Formula	Space group	System	Functional	Remark	Result
gas-phase reaction CH3N(CH3)CHO → HN(CH3)2 + CO	-	-	RPBE//PBE0-D3(BJ)	not checked against measurements	enthalpy change for the reaction at 298 K 75.8 kJ mol⁻¹
OH⁻-mediated B–N bond scission in the SiBN model cluster B(OH)₂-NHSiH₃ in water	-	3 further explicit waters, etchant at 1 mol/L, associative path	ωB97M-V/SMD//B3LYP-D4	this method missed its lab check	ΔE_el(separated reactants → reactant complex) -61.0 kJ mol⁻¹; electronic energy of TS1 (B–O bond formation and H transfer) relative to the separated reactants -3.5 kJ mol⁻¹; electronic energy of the first intermediate (adduct) relative to the separated reactants -60.4 kJ mol⁻¹; electronic energy of TS2 (H transfer) relative to the separated reactants -31.1 kJ mol⁻¹; electronic energy of the adduct intermediate IM2 with respect to the separated reactants -40.8 kJ mol⁻¹; ΔE_el of the B–N bond-breaking transition state TS3 vs. separated reactants -34.3 kJ mol⁻¹
wurtzite AlN with Mg on 6.25% of the cation sites and W on 2.08% of the cation sites	-	stress-free, one quasi-random Al44Mg3WN48 cell	hybrid DFT (HSE06)	the same calculation in r2SCAN+rVV10 missed its lab check	electromechanical coupling factor kt² 8.6 %
anatase TiO2 with 1 Pb for Ti and 2 Ta for Ti in 8 formula units	-	lowest arrangement found, stress-free, space group P2, the ideal anatase cell's axes a ≤ b	DFT (LDA)	the same calculation in PBEsol on the r2SCAN+rVV10 structure missed its lab check; one mode may be slightly unstable	electronic dielectric constant along a 6.23; high-frequency dielectric constant along b 6.23; ε_∞ along c 5.67
(0001) face of bare ruthenium	-	ordered monolayer of the carboxylic acid C13H26O2 (R-COOH → RCOO* + ½ H2, R = dodecyl), 3.97 molecules per nm², 1 per cell	optB88-vdW on rev-vdW-DF2 geometries	this kind of calculation missed its lab check; such changes were mostly too negative; noisy by about 0.05 eV	work-function modification Δϕ due to the coating -1.65 eV
SiH₂Cl₂ adsorption on GaN(0001) covered by OH on 0.75 and H₂O on 0.25 of the top Ga atoms	-	coverage 0.95 per nm², intact	r2SCAN+rVV10	not checked against measurements; the slab has an unscreened polarization field; the surface is metastable, as it has a lower form; at best metastable, as a reacted form is lower in r2SCAN+rVV10; a bond of the surface opens	binding energy to the surface (negative if bound) -0.69 eV
H-passivated Si(001)-(2×1) with rebonded SB step edges	-	reaction GeH4(g) + H* → GeH3* + H2(g) (exchange with a surface group; the molecule's Ge atom gives one of its own H atoms to the leaving group, and takes the surface's) at a surface Si atom that is rebonded to a step, 4.73 nm² cell	RPBE//r2SCAN+rVV10	not checked against measurements	activation energy from the adsorbed state 1.99 eV; energy of the transition state above the separated reactants 2.12 eV; reverse barrier from the adsorbed products 2.23 eV; maximum uphill energy along the full pathway through desorption, from any state to any later one 2.12 eV
As dangling bond (backed by one Al, one Ga and one In) with added Cl near the interface of Al2O3 on As-terminated In0.5Ga0.5As(001)	-	0.8 Å into the In0.5Ga0.5As from interface 2, the lower As-terminated (001) face of In0.5Ga0.5As against Al2O3	HISS	one site in one model; the defect moves or rebonds away from this site; the site was built around H, so may be tight; a lower structure may be missing; the passivant doesn't stay bonded at the defect; includes a wider rearrangement of the stack; not checked against measurements	chlorine binding energy referenced to the isolated atom (Fermi energy at the center of the In₀.₅Ga₀.₅As bandgap, positive if favorable) 2.55 eV
gaseous BCl3(py)	-	name: trichloro(pyridine)boron	ωB97X-D3(BJ)	-	charge on the B atom from Hirshfeld population analysis (HPA) 0.08 e; min. signed Hirshfeld charge on one Cl atom -0.18 e; most positive Hirshfeld charge on a single Cl atom -0.15 e; Hirshfeld charge on the pyridine ligand 0.42 e
hydrogenated a-SiCN containing 39 atom % H (Si₃₆N₂₂C₂₈H₅₄ supercell)	-	reaction Si-CH3 + H2S → Si-SH + CH4 of one molecule with one Si-CH3 bond, at one 1.86 Å bond picked as typical, with the attacked Si bonded to 2 N and 2 C, and the leaving C to 3 H and 1 Si at angles of 110°, 111° and 112° to the bond	PBE0-D3(BJ) on r2SCAN+rVV10 geometries	the same calculation in r2SCAN+rVV10 missed its lab check on reaction energies; the glass is a bond-switching model	E_products − E_reactants (free molecule and empty glass as reactants, byproduct removed to the gas phase) -0.88 eV
lithium niobate	No. 161	LiNbO3-type structure, in biaxial tension in (10-10), equal strains in the plane, free along its normal	HSE06 on r2SCAN geometries	on a coarse k-mesh that may miss the band edges	band gap at the r2SCAN maximum stress 4.88 eV
amorphous multicomponent oxide with In, Ga and Zn cations in a mole ratio of 2:2:1	-	O atom (bonded to 3 In at 2.07 to 2.11 Å), defect-free, quenched sample 6	DFT (r2SCAN)	such values missed their lab check; a learned potential made the glass	nuclear quadrupole coupling constant C_Q of ¹⁷O 5.18 MHz; quadrupole asymmetry parameter η 0.60